| Crystal | Space group | System | Theory | Remark | Result |
|---|---|---|---|---|---|
| amorphous InGaZnO₄ surface carrying 6.9 × 10¹⁴ OH/cm² | - | band of the Zn-C stretch of CH2 bonded to C and Zn (mixed with the Ga-O stretch of O bonded to Ga, In and Zn; one mode per cell) at the reacting site after the step O-H* + ZnEt2 → O-ZnEt* + C2H6, cell covering 1.2 square nanometres | PBEsol | such values missed their lab check in r2SCAN+rVV10; one small patch, and a learned potential made the glass; the product may have lower forms | ω_harm 531 1/cm |
| silicon carbide (SiC) | No. 216 | Si-site Sc at the 30° C-core Shockley partial, Burgers vector 1/6⟨112⟩, line along ⟨110⟩, glide plane (111), core structure: glide set, with its core atoms paired along the line, one defect per 12.3 Å of line | r²SCAN | this method missed its lab check in Si | Eb to the dislocation (q = -1, Eb > 0 attractive) 1.23 eV; Eb to the dislocation (q = 0, Eb > 0 attractive) 1.68 eV |
| molybdenum phosphide (MoP) | No. 187 | Au diffusing by the vacancy mechanism, substitutional on the Mo site, paired with a Mo vacancy, chemical potentials limited by the elemental phases or spontaneous vacancy formation, competing compounds neglected | optB86b-vdW on r2SCAN geometries | the same calculation in r2SCAN missed its lab check; a structure wasn't relaxed in its final electronic state; a saddle isn't fully relaxed; diffusion in real samples may be far faster | activation energy of diffusion with equilibrium vacancies, Mo-rich 5.82 eV; activation energy of diffusion with equilibrium vacancies, P-rich 4.45 eV |
| a-InGaO (In:Ga = 2:1) | - | O atom (bonded to 4 In; 3.81 Å from the defect) at an O vacancy holding one H (charge -1; as H on metal; the missing O was bonded to 2 In and 1 Ga; nearest metals Ga at 1.6 Å, In at 1.9 Å, In at 2.4 Å, In at 3.1 Å and Ga at 3.1 Å) | r²SCAN | such values missed their lab check; a learned potential made the glass; metals trap two of the electrons, and in HSE06 such forms are almost never as stable as charge +1 | ¹⁷O quadrupolar coupling constant C_Q 1.77 MHz; EFG asymmetry parameter η 0.29 |
| OH-terminated α-cristobalite SiO₂(101) with 4.9 single Si-OH groups per nm² | - | band of the Si-O stretch of OH bonded to Hf and Si (one mode per cell) at the reacting site after the step Ge-O-H* + HfCl4 → Ge-O-HfCl3* + HCl (earlier: GeCl4 binds at O-H and loses Cl as HCl, then H2O replaces the grafted group's Cl with OH, releasing HCl (three times)), cell covering 1.6 square nanometres | rev-vdW-DF2 | such values missed their lab check in r2SCAN+rVV10; the product may have lower forms; less sure, as it couples to atoms that were held | ω_harm 764 1/cm |
| ZB GaN containing 4.17% lithium and 4.17% niobium (cation basis) | - | fully relaxed, single Ga₄₄Li₂Nb₂N₄₈ SQS | HSE06 on r2SCAN+rVV10 geometries | not checked against measurements | VBM relative to wurtzite, aligned at the anions 1.05 eV; ΔCBM vs. wurtzite, anion alignment -0.27 eV |
| polar orthorhombic (Pca21) Hf0.5Zr0.5O2 with Sc on 12.5% of the cation sites and compensating vacancies on 3.12% of the O sites | - | (111) film at 0% biaxial strain, one quasi-random Hf14Zr14Sc4O62 cell, uniform polarization reversal with oxygen crossing the cation planes, through Pbcm | r²SCAN | not checked against measurements | polarization reversal barrier 184.6 meV per formula unit; energy offset of the reversed-polarization state from the starting state, without dopant migration 14.5 meV per formula unit; ½ΔP on switching, c-axis component 73.3 μC cm⁻² |
| gaseous RhBr2 | - | name: rhodium dibromide | r2SCAN-D4//ωB97X-D3(BJ) | not checked against measurements; this method's vertical and adiabatic electronic energies are in an impossible order, so at least one is poor | ionisation energy (vertical) 9.23 eV |